DFT results

We ran PBE+D3(BJ) on rock-salt KBr [Fm-3m] (at 2 GPa) and found that its electron effective mass is 0.36 m_e. When KBr (Fm-3m) at ambient pressure is measured, the electron mass is 0.7 m_e (polaron, cyclotron resonance).
When Hf2ZrTiS8 [P-42m] (at 5 GPa) is calculated with RPBE (remark: doubtful), the electron effective mass is 0.54 m_e.
When Mg3CdO4 [Pm-3m] (-1% biaxial strain in the (001) plane) is calculated with PBEsol, the electron effective mass is 0.26 m_e.
When NaCuO [I4/mmm, tetragonal] (-4.5% biaxial strain in the (100) plane, other dimensions held) is calculated with PBEsol+U, the electron effective mass is 0.61 m_e.